First-principles data

formula & symmetry & case & functional & remark & result & expt. \\
\hline
TiMoN2 & P4/mmm & - & PBEsol & - & E_f -1.14 eV per atom & - \\
orthorhombic calcium iodide (CaI2) & Pnnm, No. 58 & - & r2SCAN & - & lowest Γ-point phonon frequency excluding acoustic modes (imaginary reported as negative) 30.89 1/cm; orientationally averaged electronic relative permittivity εr,∞ 3.553; isotropically averaged refractive index n(λ → ∞) 1.885 & CaI2 (P-3m1): refractive index 1.8 (at 410 nm) \\
orthorhombic Cu2AuAg & Pmm2, No. 25 & under biaxial strain of +0.5% in the (001) plane & PBEsol & - & a-axis lattice constant 2.764 Å; lattice parameter b 4.353 Å; length of lattice vector c 4.795 Å; crystallographic density Dx 12.43 g/cm3; avg. NN distance rNN 2.696 Å; shortest Ag–X distance (X in the first shell) 2.705 Å & - \\
FeNiBi2 & Cmmm & +2.4% uniaxial strain along [100] & MACE-MPA-0 (machine-learned potential) & - & volume 20.5 Å³ per atom & - \\
AlVAs2I2 & Cm & - & PBE+D3(BJ) & - & net magnetization 0.15 μB/atom & - \\
tetragonal Co2PtSi6 & I4/mmm, No. 139 & - & SevenNet-0 (machine-learned potential) & - & lowest Γ-point phonon frequency excluding acoustic modes (imaginary reported as negative) 54.65 1/cm & - \\
trigonal Hf2ZrS3Se3 & P3m1, No. 156 & - & r2SCANh & - & theoretical Eg^dir 1.891 eV & - \\
molybdenum dibromide dioxide (MoO2Br2) & - & two-dimensional structure, biaxial strain ε∥ = +0.5% & PBE & - & conduction band minimum below the vacuum level 5.48 eV & - \\
InF3 & R-3c & started as R32 & PET-MAD-S 1.6 (machine-learned potential) & - & total energy with respect to the R-3c structure 0.00 meV atom⁻¹ & - \\
α-quartz silica & P3221, No. 154 & +2.4% biaxial strain in (0001), no Poisson relaxation & non-SCC DFTB (tight binding) & - & ΔE vs. the undeformed cell 3.206 meV atom⁻¹; half-trace of the in-plane stress tensor (compression negative) 1.658 GPa & - \\
alpha-lithium nitride & - & +2% biaxial strain in (0001), no Poisson relaxation & PBEsol & without LO-TO splitting & maximum zone-center phonon frequency (no LO-TO splitting) 684 1/cm & - \\
trigonal In5GaN6 & P3m1, No. 156 & uniaxial [11-20] strain of -1% & HSE06 & - & theoretical Eg^dir 0.832 eV & - \\
rhombohedral Hf2Mo3N5 & R-3m, No. 166 & - & LAK & - & density of states within about 0.2 eV of the Fermi energy 0.503 states/eV per atom & - \\
ZrSeS & - & sheet, on the lattice of SnSeS & PBE & - & ionization energy 6.04 eV & - \\
monoclinic Hf2TiN3 & C2/c, No. 15 & - & PET-OMAD-S (machine-learned potential) & - & E_f -1.93 eV per atom & - \\
w-indium nitride & - & sheared by +2.4% between the [0001] and [1-100] axes & PET-OMat-S+D3(BJ) (machine-learned potential) & - & ΔE vs. the undeformed cell 1.485 meV atom⁻¹; stress in shear 1.229 GPa & - \\